Computed values

crystal & case & method & remark & quadrupole coupling C_Q of ¹⁷O [MHz] \\
\hline
a-InGaZnO4 at a low density of 5.24 g/cm³ & O atom (bonded to 2 Ga and 1 Zn; 3.08 Å from the defect) at an O vacancy holding one H (charge -1; as H on metal; the missing O was bonded to 2 In and 2 Zn; nearest metals In at 1.7 Å, Zn at 1.8 Å, In at 2.1 Å, Zn at 2.3 Å and Ga at 3.4 Å) & HSE06 on r2SCAN geometries & such values missed their lab check; a learned potential made the glass; it may ionize in a larger cell; metals trap two of the electrons, and in HSE06 such forms are almost never as stable as charge +1 & 5.40 \\